Computed values

According to DFT-r2SCAN, the Σ61 (650)[001] symmetric tilt grain boundary in fcc Rh (remark: a lower structure may exist; may depend on the cell's size) has a d_min(Rh-Rh) of 2.48 Å.